DFT results

formula, symmetry, case, functional, remark, result
Ba2GaVO6, Fm-3m, at the lattice parameters of Ba2GaTaO6, r²SCAN, -, ⟨dNN⟩ 2.139 angstrom; mean V-site bond distance (CN = 6) 1.941 angstrom
ordered Cd0.25Hg0.5Zn0.25Te0.5S0.5, Amm2, -, HISS, -, computed VBM–CBM gap 0.95 eV
YLuAgO2, I4mm, -, r²SCAN, -, formation energy per atom -2.64 eV per atom
A-type Y2O3, P-3m1, +0.75% uniaxial strain along [1-100], PET-MAD-S 1.6 (machine-learned potential), -, strain energy 0.164 meV atom⁻¹; axial stress under uniaxial loading (tensile positive) 0.488 GPa
YTi2Fe3, P4/mmm, -, r²SCAN, -, atomic volume 14.3 Å³ per atom
FrCdCl3, P63/mmc, -, HSE06, doubtful, harmonic mean of the directional hole effective masses 1.423 m_0
Pt6CdAg3, Pm, "+2.25% biaxial strain in the (010) plane, other dimensions held", HSE06, -, "near-Fermi-level density of states (DOS, window half-width ≈ 0.2 eV) 0.434 states/eV per atom; strain energy 19.64 meV atom⁻¹; ⟨σ∥⟩ (tension positive) 8.279 GPa"
Ca4AsPO, I4mm, -, r²SCAN, -, ρ 3.024 g cm⁻³; ⟨dNN⟩ 2.550 angstrom; length of lattice vector a 4.508 angstrom; c-axis lattice parameter 15.25 angstrom; mean P-site bond distance (CN = 9) 3.106 angstrom
Ba8P4SO, C2/m, -, PBEsol+D3(BJ), doubtful: it includes the strain energy of another functional's geometry, formation energy per atom -1.37 eV per atom
Ta2S5, C2/c, -, GGA-PBEsol, -, lowest zone-center optical phonon frequency (negative if imaginary) 43.11 1/cm
Hf3TiN3, R3m, -, r²SCAN, -, ρ 11.77 g cm⁻³; ⟨dNN⟩ 2.200 angstrom; length of lattice vector a 3.138 angstrom; c-axis lattice parameter 31.04 angstrom; mean Ti-site bond distance (CN = 6) 2.165 angstrom
SrCaZrPbO6, R3, -, HSE06, doubtful: it includes the strain energy of another functional's geometry, mixing energy relative to Ca2ZrPbO6 and Sr2ZrPbO6 in the R3 structure 10.09 meV atom⁻¹
K2CrO2, P-3m1, -, HSE06, without LO-TO splitting, highest phonon wavenumber at q = 0 (without LO–TO splitting) 574 1/cm
Sc4Zn3Al, R-3m, -, optPBE-vdW, -, formation energy per atom -0.42 eV per atom
HfMoN, P4/nmm, -, HSE06, -, formation energy per atom -1.21 eV per atom
Si9C, R3m, -, SevenNet-l3i5 (machine-learned potential), -, G_Hill 46.45 GPa; VRH Young's modulus 119.6 GPa; stiffness matrix element C11 140.8 GPa; stiffness matrix element C12 55.55 GPa; stiffness matrix element C13 64.48 GPa; stiffness matrix element C33 207.7 GPa